DFT results

Q: What does DFT (r2SCAN) give for a Ga dangling bond (backed by two As and one O) with added O near the interface of Al2O3 on cation-terminated In0.5Ga0.5As(001) (interface 1 (cation-terminated upper (001) face of In₀.₅Ga₀.₅As under Al₂O₃), 0.4 Å into In₀.₅Ga₀.₅As) (remark: one site in one model; a lower structure may be missing; the passivant also bonds to other atoms; includes a wider rearrangement of the stack; the same calculation in HSE06 missed its lab check)?
A: The transition level above valence band of In0.5Ga0.5As (+1/-1) is 0.16 eV.